DFT results

| Formula | Space group | System | Method | Remark | Result |
|---|---|---|---|---|---|
| PtTi₅O₁₂ | P2/c | (110)-oriented surface | PET-MAD | - | adsorption energy of intact H₂O from a machine-learned potential, with geometries optimized by the same potential -1.92 eV |
| OsB | P-6m2 | - | r2SCAN | - | magnetic moment per atom 0.00 μB per atom |
| ScAl₂N₃ | Immm | - | r2SCAN | - | density 4.16 g/cm³; decomposition energy (negative if stable) 235 meV/atom; atomization energy per atom 5.84 eV/atom |
| ordered CdSe₀.₇₅S₀.₂₅ | Pmn2₁ | - | r2SCAN | - | density 5.34 g/cm³; decomposition energy (negative if stable) 2 meV/atom; atomization energy per atom 2.63 eV/atom |
| TaNb₂₉O₃₁ | P4 | - | r2SCAN | - | density 7.42 g/cm³; decomposition energy (negative if stable) 47 meV/atom; atomization energy per atom 6.84 eV/atom; DOS at the Fermi level 0.36 per eV per atom |
| Ta4GaSiB4 | P2/c | - | r2SCAN | - | magnetic moment per atom 0.00 μB per atom |
| TiVW₂C₄ | R-3m | - | r2SCAN | - | G 245 GPa; Young's modulus E 590 GPa |
| ZnInSnN₃ | Pnnm | - | r2SCAN | - | volume per atom 14.3 Å3/atom |
| IrSiTe | Pbca | - | HSE06 | - | calculated bandgap energy 1.01 eV |
| ordered RhGa₀.₅Al₀.₅ | Fm-3m | - | r2SCAN | - | K0 216 GPa |
| Rb₂CdZnH₂Te₂ | P2₁/m | - | r2SCAN+rVV10 | - | volume per atom 30.9 Å3/atom |
| W3MoC4 | Imm2 | - | r2SCAN | - | G 286 GPa; Young's modulus E 690 GPa |
| CsBa2Ta3O10 | P4/mmm | - | HSE06 | - | calculated Eg^dir 3.81 eV |
| Cd₆ZnSb₂Te₄ | C2 | (001)-oriented surface | r2SCAN+rVV10 | - | E_surf 0.45 J/m² |
| SrIr₄Ga₃Bi | P4/nmm | - | r2SCAN | the magnetic order is undecided | magnetic moment per atom 0.05 μB per atom |
| Nb₂In₂C | P-3m1 | - | r2SCAN | - | calculated bandgap energy 0.00 eV |